Computed values

Task: estimate the HSE06 on r²SCAN geometries result for a Zn atom (bonded to 4 O; 3.70 Å from the defect) at interstitial H (charge -1; as a hydroxyl; nearest metals Ga at 2.5 Å, Zn at 2.5 Å, Ga at 2.9 Å, Zn at 2.9 Å and Zn at 3.2 Å) in low-density a-InGaZnO$_4$ (ρ = 4.75 g/cm³) (remark: such values missed their lab check; a learned potential made the glass; metals trap two of the electrons, and in HSE06 such forms are almost never as stable as charge +1; includes a lasting rearrangement of the glass).
Answer: ⁶⁷Zn quadrupole coupling constant (C_Q) 37.3 MHz

Q: What does LAK on r²SCAN geometries give for a Zn atom (bonded to 4 O; 3.15 Å from the defect) at interstitial H (charge +1; as a hydroxyl; nearest metals Zn at 2.5 Å, Zn at 2.5 Å, Zn at 2.5 Å, In at 2.6 Å and Zn at 3.1 Å) in amorphous InGaZnO_x (In/Ga/Zn molar ratio 1/3/6) (remark: such values missed their lab check; a learned potential made the glass)?
A: The ⁶⁷Zn quadrupole coupling constant (C_Q) is -16.9 MHz.

Task: estimate the LAK on r²SCAN geometries result for a Zn atom (bonded to 4 O; 2.60 Å from the defect) at interstitial H (charge -1; as H on metal; nearest metals Zn at 1.7 Å, Zn at 1.7 Å, Zn at 2.6 Å, Zn at 2.6 Å and Zn at 2.7 Å) in a-InZnO (In:Zn = 1:3) (remark: such values missed their lab check; a learned potential made the glass; usually not the lowest form at this charge; the sign means little, as η is near 1).
Answer: ⁶⁷Zn quadrupole coupling constant (C_Q) 19.4 MHz